PBEsol predicts that a neutral Si vacancy (site 8 of 12) in SnGeSi12 (R3m) (56-atom cell, from the pure elements) (remark: doubtful) has a formation energy E_f of 2.81 eV. PET-OMat-S (machine-learned potential) gives As on the Se site (AsSe) (site 3 of 6) in monoclinic niobium tungsten molybdenum selenide NbWMoSe6 (Cm) (substituted fraction x = 1/18) (remark: doubtful: it includes the strain energy of another functional's geometry) a substitutional energy of 1.48 eV. PBEsol gives monoclinic Fe-Ga compound Fe5Ga (C2/m) a DOS near E_F (about ±0.4 eV) of 0.747 states/eV per atom, a DOS spin polarization near E_F of 2.14 % and a largest local spin magnetic moment μ_spin of 2.274 μB. r2SCAN gives Fe on the Cu site (FeCu) in hexagonal magnesium copper germanide Mg2Cu3Ge (P6_3/mmc) (substituted fraction x = 1/18) a DOS near E_F (about ±0.4 eV) of 0.226 states/eV per atom, a DOS spin polarization near E_F of -10.71 %, a total spin magnetic moment of the cell of 2.661 μB and a largest local spin magnetic moment μ_spin of 2.681 μB.